Computed values

* In2GaSb3(010) surface (Imm2, No. 44), 13.5 Å thick film: r2SCAN mean nearest-neighbor separation 2.730 angstrom, separation of the film's two opposite outermost atomic planes 11.74 angstrom, shortest interatomic contact 2.672 angstrom
* PbCl2-type SnCl2, point defect O_Cl (3-fold site), 1/16 substitution: LDA calculated largest energy gap near the Fermi level 1.970 eV, calculated energy gap between occupied and unoccupied states 0.182 eV [lab value: undoped SnCl2 (Pnma): band gap 3.9 eV]
* NbSeBr (F-43m, No. 216): PBEsol volume 22.8 Å3/atom
* alpha-quartz GeO2(0001) surface, 5.7 Å thick film: rigid-ion Morse (force field) surface energy per unit area 2.29 J m⁻²